A (010)-oriented surface of AgCdAlTe3 in Cm (6.6 Å thick) was studied in DFT-HSE06, where its average nearest-neighbor distance equals 2.643 Å, its film thickness t from the outermost nuclear positions equals 5.097 Å and its minimum nearest-neighbour distance equals 2.529 Å.
Within DFT-HSE06, a (100)-oriented surface of CaRhGa3 in I4mm (10.5 Å thick) is found to have a vacuum work function of 3.83 eV.
Within MACE-MPA-0 (machine-learned potential), a neutral Zn vacancy in V4ZnC2S in P-6m2 (32-atom cell, from the pure elements) is found to have a defect formation enthalpy ΔHf of 2.03 eV.
A neutral vacancy on the Co sublattice in CuCoNiO4 in Imma (28 atoms per supercell) was studied in PBEsol+DMFT, where its largest persistent d-electron local moment in the paramagnet equals 0.809 μB and its max. d-shell μ_inst equals 1.245 μB.
Ti2Pt2Pd in P4/mbm was studied in DFT-r2SCAN, where its unit cell dimension a equals 7.351 Å and its unit-cell edge length c equals 2.957 Å.
Within DFT (LDA), the (100) surface of InGa2As2Sb in Imm2 (6.3 Å film) (remark: doubtful: it includes the strain energy of another functional's geometry) is found to have an E_surf of 0.69 J m⁻².
Within RPA@r2SCAN, TaTi3Ru4 in Im-3m is found to have an E_f of -0.70 eV/atom.
Within DFT-r2SCAN, Mg7ScRh2Ag6 in I4mm is found to have a V/N of 17.4 Å3/atom.
Within DFT-r2SCAN, Ta2Nb5 in C2/m is found to have a density of states within about 0.4 eV of the Fermi energy of 1.288 states/eV per atom.
Within DFT-PBEsol, Al substituting for Si (6-fold site) in Sn2GeSi3N8 in C2/m (1 in 6) is found to have an energy of substitution of 0.29 eV.
Within evGW0@r2SCAN, La5YO9 in P31m is found to have a calculated maximum gap around the Fermi energy of 5.731 eV and a calculated ε(lowest unoccupied) − ε(highest occupied) of 5.731 eV.
Ni substituting for Ca in CaCu2O3 in Pmmn (1 in 8) was studied in DFT-PBEsol, where its largest local magnetic moment (spin contribution) equals 1.325 μB.
Within DFT (LDA), O substituting for F in Cs4HF3 in Pm-3m (1 in 12) (remark: doubtful: the moment doesn't fit the electron count, so bands are partly filled on this k-mesh) is found to have a total magnetic moment per cell of 0.573 μB and a largest local magnetic moment (spin contribution) of 0.594 μB.
Within Stillinger-Weber (force field), Cd3HgSe3S in Amm2 is found to have a V/N of 27.0 Å3/atom.
CdAlInO4 in Imma was studied in DFT-r2SCAN, where its E_f equals -2.16 eV/atom.
Within PET-OMAD-S (machine-learned potential), SrPtAl2Si in I4mm is found to have a lowest q = 0 optical phonon frequency ν_opt (minus sign if imaginary) of 110.9 cm⁻¹.
Within vdW-DF3-opt1, a (010)-oriented surface of In2Ga3P2Sb3 in Cm (8.5 Å thick) is found to have a calculated direct gap Eg,dir of 1.061 eV.
Within r2SCAN+D4, a (101)-oriented surface of BaIn2Te4 in P4/nbm (13.6 Å thick) is found to have a calculated direct gap Eg,dir of 1.342 eV.
Within DFT-HSE06, a neutral vacancy on the Al sublattice in InGa2AlP4 in P3m1 (32 atoms per supercell) is found to have a calculated maximum gap around the Fermi energy of 1.295 eV and a calculated ε(lowest unoccupied) − ε(highest occupied) of 0.000 eV.
A (100)-oriented surface of MgZnO2 in Pmma (6.4 Å thick) was studied in DFT (LDA) (remark: doubtful: it includes the strain energy of another functional's geometry), where its E_surf equals 1.08 J m⁻².
A neutral Zn vacancy (14-fold site) in ScCu2Zn10 in P-1 (26-atom cell, from the pure elements) was studied in SevenNet-0 (machine-learned potential), where its defect formation enthalpy ΔHf equals 0.80 eV.
Within DFT-r2SCAN, Ga incorporated on the Co sublattice in a sheet of CoPtSe4 (on 1 of 6 sublattice sites) is found to have a unit cell dimension a of 3.549 Å, a length of lattice vector b of 6.122 Å, a vertical distance between the top and bottom atoms of 2.893 Å, a mean dopant–neighbour distance over the 6 closest atoms of 2.592 Å and a ΔA_atom/A_atom of 1.422 %.
Within DFT-r2SCAN, Cd4SeSPo2 in I-4 is found to have a B0 of 44 GPa.
Within DFT-PBEsol, S incorporated on the Se sublattice (5-fold site) in CaY6Se8 in Fm-3m (12.5% S doping) is found to have a density of states within about 0.4 eV of the Fermi energy of 0.265 states/eV per atom.
A (100)-oriented surface of KNa2VO4 in I-42m (14.3 Å thick) was studied in vdW-DF-cx, where its ionization energy equals 5.82 eV.
A (010)-oriented surface of Pd3AgTe in P2_1/m (7.1 Å thick) was studied in DFT-PBEsol, where its density of states within about 0.2 eV of the Fermi energy equals 0.561 states/eV per atom.
BaPb3SeS3 in I4/mmm was studied in DFT-r2SCAN, where its V/N equals 29.1 Å3/atom.
A (10-10)-oriented surface of MnCoGe in P6_3/mmc (10.4 Å thick) was studied in HISS (remark: doubtful), where its vacuum work function equals 4.83 eV.
A (10-10)-oriented surface of Sc3FeGa3Sn2 in P-62m (18.0 Å thick) was studied in BEEF-vdW (remark: doubtful: it includes the strain energy of another functional's geometry), where its E_surf equals 0.92 J m⁻².
Within DFT-PBEsol, Ga incorporated on the Si sublattice in Ta2Co3Si in P6_3/mmc (on 1 of 6 sublattice sites) is found to have a density of states within about 0.4 eV of the Fermi energy of 1.020 states/eV per atom.
A neutral Sn vacancy in ScZr3Sn2 in P-4m2 (24-atom cell) was studied in DFT-PBEsol, where its density of states within about 0.4 eV of the Fermi energy equals 0.976 states/eV per atom.
Within r2SCAN+SOC, Pd incorporated on the Rh sublattice (site 2 of 4) in Ca3Rh8In in R3m (on 1 of 32 sublattice sites) (remark: doubtful: it includes the strain energy of another functional's geometry) is found to have an energy of substitution of -0.43 eV.